DFT results

| compound | space group | case | functional | remark | result |
|---|---|---|---|---|---|
| SnW2O8 | P2/c | - | DD-r²SCANH with spin-orbit coupling | - | computed Eg 5.20 eV |
| YMg₅Al₉C₁₀ | Cm, No. 8 | - | r²SCANh | - | static dielectric constant κ 22.1 |
| NiGe2 | Fm-3m | (331) surface, no spin | r2SCAN meta-GGA | - | vacuum work function 4.65 eV |
| RbRhTe2 | P63/mmc | - | HSE06 hybrid DFT | - | computed Eg 1.02 eV |
| TaW2B | Cmcm | - | r2SCAN meta-GGA | - | K0 297 GPa |
| Ta3Co20B6 | Fm-3m | - | r2SCAN meta-GGA | - | net magnetization 0.79 μB/atom |
| orthorhombic MgGeN₂ | - | - | Boltzmann equation in r²SCAN | - | off-diagonal share of κ_lat at room temperature with the r2SCAN meta-GGA 0.00 %; lattice thermal conductivity anisotropy ratio κ_max/κ_min at room temperature (BTE, r2SCAN) 1.08; lattice contribution to the thermal conductivity along the least conducting axis at room temperature, calculated by solving the BTE with the r²SCAN functional 62.50 W/m-K; r2SCAN average phonon linewidth-to-frequency ratio at room temperature 0.4 %; average κL at room temperature (BTE, r2SCAN) 65.40 W/m-K |
| Li₃Y₃Se₂O₁₂ | Ia3̄d, No. 230 | - | HSE06 hybrid DFT | - | net magnetization 0.00 μB/atom |
| Al₉O₃N₇ | R3m, No. 160 | - | HSE06 hybrid DFT | - | computed Eg 2.81 eV |
| Na₅Ca₂N | R3̄m, No. 166 | - | phonons alone in r²SCAN, at 300 K | - | electron mean free path λ at room temperature (r2SCAN) 34.1 nm |
| K₂GeH₂ | P1̄, No. 2 | - | r²SCAN, for the best-conducting or the mean polarisation | - | photon energy at which the interband ε2 reaches 1 for the best-conducting or the mean polarization 3.30 eV; lowest plasmon energy (best-conducting or mean polarization) 1.52 eV |
| ThMn₃NiP₁₂ | R3̄, No. 148 | double counting: fixed, bands: r2scan, kelvin: 600 | r²SCAN+DMFT at 600 K with a fixed double counting | with mostly assumed scattering | paramagnetic DMFT electronic thermal conductivity at 600 K 3.6 W/m-K |